Crystal & Symmetry & Method & Result \\
\hline
RbInO$_{2}$ (rubidium indium oxide) & Pbca & r²SCAN & density 4.96 g/cm³; energy above competing phases 56 meV/atom; cohesive energy 3.89 eV/atom \\
Mg23GeN16 & P1 & r2SCANh & computed least direct gap 1.95 eV; computed band gap with spin-orbit coupling 1.23 eV; density 2.90 g/cm³; energy above competing phases 73 meV/atom \\